We ran r²SCAN on decohesion between adjacent (100) planes in Al (No. 225) (fracture between adjacent planes of atoms initially 1.99 Å apart) and found that its number of broken bonds per unit area is 50.3 per nm² and its longitudinal modulus along the plane normal is 144 GPa. When decohesion between adjacent (001) planes in Al3V (No. 139) (D022 structure, cut between atomic planes 2.06 Å apart, with Al outermost on one side and V and Al on the other) is calculated with r²SCAN, the number of broken bonds per unit area is 57.1 per nm² and the longitudinal modulus along the plane normal is 287 GPa. We ran r²SCAN on decohesion between adjacent (01-12) planes in NbLiO3 (No. 161) (isostructural with LiNbO3, split between atomic planes initially 0.98 Å apart, exposing Li on one face and O on the opposite face) and found that its number of broken bonds per unit area is 28.3 per nm² and its longitudinal modulus along the plane normal is 191 GPa. We ran r²SCAN on cleavage on the (001) plane of TiAl3 (I4/mmm) (D022 structure, cut between atomic planes 2.14 Å apart, with Al outermost on one side and Ti and Al on the other) and found that its number of broken bonds per unit area is 54.8 per nm² and its longitudinal modulus along the plane normal is 238 GPa. When cleavage on the (11-20) plane of LiTaO3 (R3c) (LiNbO3-type structure, a cut that shares one atomic plane's atoms between the two sides, with Li and Ta outermost on both sides) is calculated with r²SCAN (remark: this cut was chosen for its relaxed work, and a flat one may break fewer bonds), the number of broken bonds per unit area is 29.3 per nm². When cleavage on the (100) plane of HfN (Fm-3m) (cut between atomic planes 2.26 Å apart, with Hf and N outermost on both sides) is calculated with r²SCAN, the number of broken bonds per unit area is 19.6 per nm² and the longitudinal modulus along the plane normal is 643 GPa. When cleavage on the (100) plane of TiO2 (P42/mnm) (rutile-type structure, cut between atomic planes 0.50 Å apart, with O outermost on both sides) is calculated with r²SCAN, the number of broken bonds per unit area is 14.7 per nm² and the longitudinal modulus along the plane normal is 291 GPa. We ran r²SCAN on decohesion between adjacent (110) planes in CoSi2 (No. 225) (C1 (fluorite) structure, split between adjacent atomic planes spaced 1.88 Å, Co and Si in the top layer of each half) and found that its number of broken bonds per unit area is 40.1 per nm² and its longitudinal modulus along the plane normal is 319 GPa. We ran r²SCAN on decohesion between adjacent (10-11) planes in SiO2 (No. 152) (α-quartz, corrugated cleavage surfaces interlocking by 0.76 Å, both O-terminated) (remark: this cut was chosen for its relaxed work, and a flat one may break fewer bonds; the indices depend on the axes' setting, which may be turned 180° about c from the usual one) and found that its number of broken bonds per unit area is 5.9 per nm². We ran r²SCAN on cleavage on the (111) plane of Cu (Fm-3m) (cut between atomic planes 2.06 Å apart) and found that its number of broken bonds per unit area is 54.3 per nm² and its longitudinal modulus along the plane normal is 285 GPa. We ran r²SCAN on decohesion between adjacent (010) planes in HfSi2 (No. 63) (C49 structure, axes c < a < b, cut between atomic planes 1.55 Å apart, with Si outermost on both sides) and found that its number of broken bonds per unit area is 45.1 per nm² and its longitudinal modulus along the plane normal is 194 GPa. When decohesion between adjacent (111) planes in TaC (No. 225) (complementary C- and Ta-terminated surfaces, initial interplanar distance 1.29 Å at the cleavage plane) is calculated with r²SCAN, the number of broken bonds per unit area is 34.8 per nm² and the longitudinal modulus along the plane normal is 596 GPa. When decohesion between adjacent (110) planes in ZrC (No. 225) (cleavage across an interplanar gap of 1.67 Å, exposing Zr and C atoms on each side) is calculated with r²SCAN, the number of broken bonds per unit area is 25.5 per nm² and the longitudinal modulus along the plane normal is 454 GPa. We ran r²SCAN on decohesion between adjacent (0001) planes in La2O3 (No. 164) (A-type structure, cut between atomic planes 1.79 Å apart, with O outermost on both sides) and found that its number of broken bonds per unit area is 14.9 per nm² and its longitudinal modulus along the plane normal is 134 GPa. When decohesion between adjacent (110) planes in Rh (No. 225) (fracture between adjacent planes of atoms initially 1.34 Å apart) is calculated with r²SCAN, the number of broken bonds per unit area is 58.8 per nm² and the longitudinal modulus along the plane normal is 521 GPa. We ran r²SCAN on cleavage on the (100) plane of RhAl (Pm-3m) (cut between atomic planes 1.49 Å apart, with Al outermost on one side and Rh on the other) and found that its number of broken bonds per unit area is 67.7 per nm² and its longitudinal modulus along the plane normal is 367 GPa. When decohesion between adjacent (110) planes in SiC (No. 216) (cleavage across an interplanar gap of 1.54 Å, exposing Si and C atoms on each side) is calculated with r²SCAN, the number of broken bonds per unit area is 14.9 per nm² and the longitudinal modulus along the plane normal is 537 GPa. We ran r²SCAN on decohesion between adjacent (210) planes in TiN (No. 225) (cleavage across an interplanar gap of 0.95 Å, exposing Ti and N atoms on each side) and found that its number of broken bonds per unit area is 30.0 per nm² and its longitudinal modulus along the plane normal is 587 GPa. When decohesion between adjacent (310) planes in AlRu (No. 221) (cleavage across an interplanar gap of 0.94 Å, exposing Ru and Al atoms on each side) is calculated with r²SCAN, the number of broken bonds per unit area is 71.2 per nm² and the longitudinal modulus along the plane normal is 360 GPa.